orthorhombic PtPdSi2 (No. 31), (100) surface plane, 5.4 Å slab by PBE -> mean density of states in a window of roughly ±0.4 eV centred on EF 0.437 states/eV per atom
tetragonal ordered Ba0.5Sr0.5Bi3 (No. 123) by PBE -> mean density of states in a window of roughly ±0.4 eV centred on EF 0.533 states/eV per atom
Mo3ReS7Te (P3m1), neutral Re-on-Mo antisite (site 1 of 3), 36-atom cell by rev-vdW-DF2 -> mean density of states in a window of roughly ±0.4 eV centred on EF 0.373 states/eV per atom
monoclinic CoAl (No. 12), neutral aluminum antisite on the cobalt site (Al_{Co}), 36 atoms per supercell by PBEsol -> mean density of states in a window of roughly ±0.4 eV centred on EF 0.745 states/eV per atom, spin polarisation of the electronic states near the Fermi level -10.53 %, highest spin moment of any atom 0.387 μ_B